Computed values

reaction Ru(tmm)(CO)3(g) + 4 (CH3)2NNH2(g) → Ru(s) + 4 CH3NCH2(g) + 4 HCN(g) + 3 CO(g) + 7 H2(g), tmm: trimethylenemethane by ωB97M-V with measured sublimation enthalpies (remark: this method missed its lab check) -> heat of reaction at 298 K (ΔH) 6.27 eV
reaction MoO2F2(g) + 3/2 N2H4(g) → Mo(s) + 3/2 N2(g) + 2 H2O(g) + 2 HF(g) by ωB97M(2) with measured sublimation enthalpies (remark: the same calculation in ωB97M-V missed its lab check) -> heat of reaction at 298 K (ΔH) -1.72 eV
net deposition reaction TiCl4 (g) + 3 SiH2Cl2 (g) -> TiSi (s) + 2 SiCl2 (g) + 6 HCl (g) by ωB97M(2) with measured sublimation enthalpies and rev-vdW-DF2's formation energy of the solid (remark: the same calculation in ωB97M-V missed its lab check) -> heat of reaction at 298 K (ΔH) 6.99 eV
reaction Ru(C6H6)(chd)(g) + 3 [AlH(CH3)2]2(g) → RuAl6(s) + 2 C6H6(g) + 1/2 H2(g) + 5 CH3(g) + 7 CH4(g), chd: 1,3-cyclohexadiene by CCSD(T) with measured sublimation enthalpies and rev-vdW-DF2's formation energy of the solid -> heat of reaction at 298 K (ΔH) 3.20 eV
reaction 2 RuCl4(g) + 17/3 SiH3N(CH3)2(g) → Ru2Si3(s) + 8/3 SiHCl3(g) + 17/3 CH3NCH2(g) + 10 H2(g) by CCSD(T) with measured sublimation enthalpies and rev-vdW-DF2's formation energy of the solid -> heat of reaction at 298 K (ΔH) -8.40 eV
reaction 1/2 [RhCl(PF3)2]2(g) + 1/2 HCHO(g) → Rh(s) + 2 PF3(g) + 1/2 CO(g) + HCl(g) by ωB97M-V with measured sublimation enthalpies (remark: this method missed its lab check) -> heat of reaction at 298 K (ΔH) 0.58 eV
the reaction NiCp(NO)(g) + Si2H6(g) → NiSi2(s) + 1/3 CpH(g) + 2/3 C2H2(g) + HCN(g) + CO(g) + 10/3 H2(g) by ωB97M(2) with measured sublimation enthalpies and rev-vdW-DF2's formation energy of the solid (remark: the same calculation in ωB97M-V missed its lab check) -> heat of reaction at 298 K (ΔH) -0.36 eV
the reaction 12 Al(CH3)2Cl(g) + ScBr3(g) → Al3Sc(s) + 6 Al(CH3)Cl2(g) + 3 AlBr(g) + 18 CH3(g) by ωB97M(2) with measured sublimation enthalpies and rev-vdW-DF2's formation energy of the solid (remark: the same calculation in ωB97M-V missed its lab check) -> heat of reaction at 298 K (ΔH) 36.17 eV
the reaction Co(CO)3(NO)(g) + 2 SiH3CH3(g) → CoSi2(s) + HCN(g) + 4 CO(g) + 11/2 H2(g) by ωB97M-V with measured sublimation enthalpies and rev-vdW-DF2's formation energy of the solid (remark: this method missed its lab check) -> heat of reaction at 298 K (ΔH) -0.56 eV
reaction Ir(acac)(CO)2(g) + 3 O3(g) → Ir(s) + 7 CO(g) + 7/2 H2(g) + 3 O2(g), acac: acetylacetonate by ωB97M-V with measured sublimation enthalpies (remark: this method missed its lab check) -> heat of reaction at 298 K (ΔH) -6.62 eV
the reaction Ir(EtCp)(cod)(g) + SiHCl3(g) + 7/2 H2(g) → IrSi(s) + cyclo[C(CHCH3)CHCHCHCH](g) + 2 C2H4(g) + C2H2(g) + 2 CH4(g) + 3 HCl(g), cod: 1,5-cyclooctadiene by CCSD(T) with measured sublimation enthalpies and rev-vdW-DF2's formation energy of the solid -> heat of reaction at 298 K (ΔH) 3.18 eV
the reaction 7/6 Al(CH3)3(g) + TiI4(g) → TiAl(s) + 1/6 AlI3(g) + 7/2 CH3I(g) by ωB97M(2) with measured sublimation enthalpies and rev-vdW-DF2's formation energy of the solid (remark: the same calculation in ωB97M-V missed its lab check) -> heat of reaction at 298 K (ΔH) 3.24 eV
reaction Rh(acac)(CO)2(g) + 1/2 [Al(N(CH3)2)3]2(g) → RhAl(s) + CH3CCC(CH3)O(g) + 1/2 HN(CH3)2(g) + 5/2 CH3NCH2(g) + 2 CO(g) + 1/2 H2(g) + H2O(g), acac: acetylacetonate by ωB97M-V with measured sublimation enthalpies and rev-vdW-DF2's formation energy of the solid (remark: this method missed its lab check) -> heat of reaction at 298 K (ΔH) 4.53 eV
MoSi2(s) formation via Mo(PF3)6(g) + 2 SiH3CH3(g) → MoSi2(s) + 6 PF3(g) + 2 H2(g) + 2 CH4(g) by ωB97M(2) with measured sublimation enthalpies and rev-vdW-DF2's formation energy of the solid (remark: the same calculation in ωB97M-V missed its lab check) -> heat of reaction at 298 K (ΔH) 0.83 eV
reaction Al(CH3CH(CH2)CH3)3(g) + Co(acac)2(g) → CoAl(s) + 3 CH3C(CH2)CH3(g) + 2 CH3CCH(g) + 4 CO(g) + 9/2 H2(g), acac: acetylacetonate by ωB97M-V with measured sublimation enthalpies and rev-vdW-DF2's formation energy of the solid (remark: this method missed its lab check) -> heat of reaction at 298 K (ΔH) 8.26 eV
reaction 13/6 [Al(N(CH3)2)3]2(g) + TiBr4(g) → Al3Ti(s) + 4/3 AlBr3(g) + 13 CH3NCH2(g) + 13/2 H2(g) by ωB97M(2) with measured sublimation enthalpies and rev-vdW-DF2's formation energy of the solid (remark: the same calculation in ωB97M-V missed its lab check) -> heat of reaction at 298 K (ΔH) 21.28 eV
reaction Ta(CH3)3Cl2(g) + 2 Si3H8(g) → TaSi2(s) + SiCl2(g) + 3 SiH3CH3(g) + 7/2 H2(g) by ωB97M(2) with measured sublimation enthalpies and rev-vdW-DF2's formation energy of the solid (remark: the same calculation in ωB97M-V missed its lab check) -> heat of reaction at 298 K (ΔH) -2.71 eV
reaction RhH(PF3)4(g) + SiH2Cl2(g) → RhSi(s) + 4 PF3(g) + 1/2 H2(g) + 2 HCl(g) by ωB97M(2) with measured sublimation enthalpies and rev-vdW-DF2's formation energy of the solid (remark: the same calculation in ωB97M-V missed its lab check) -> heat of reaction at 298 K (ΔH) 1.89 eV
reaction Ni(iPr-dad)2(g) + SiH4(g) → NiSi(s) + 10/3 CH3CHCH2(g) + 2 CH3CN(g) + 2 HCN(g) + 4 H2(g), iPr-dad: 1,4-diisopropyl-1,4-diazabutadiene by ωB97M-V with measured sublimation enthalpies and rev-vdW-DF2's formation energy of the solid (remark: this method missed its lab check) -> heat of reaction at 298 K (ΔH) 3.71 eV
reaction 3 Mo(N(CH3)2)4(g) + SiCl4(g) → Mo3Si(s) + 12 CH3NCH2(g) + 4 H2(g) + 4 HCl(g) by ωB97M-V with measured sublimation enthalpies and rev-vdW-DF2's formation energy of the solid (remark: this method missed its lab check) -> heat of reaction at 298 K (ΔH) 7.45 eV
the reaction 3 Ir(C2H4)2Cp(g) + 10 SiH2I2(g) → Ir3Si5(s) + 3 CpH(g) + 5 SiI4(g) + 6 C2H4(g) + 17/2 H2(g) by ωB97M(2) with measured sublimation enthalpies and rev-vdW-DF2's formation energy of the solid (remark: the same calculation in ωB97M-V missed its lab check) -> heat of reaction at 298 K (ΔH) -2.97 eV
the reaction Ru(EtCp)2(g) + 1/2 [Al(N(CH3)2)3]2(g) → RuAl(s) + 47/20 cyclo[C(CHCH3)CHCHCHCH](g) + 11/20 CH3NCH2(g) + 49/20 HCN(g) + 6 H2(g) by ωB97M-V with measured sublimation enthalpies and rev-vdW-DF2's formation energy of the solid (remark: this method missed its lab check) -> heat of reaction at 298 K (ΔH) 8.91 eV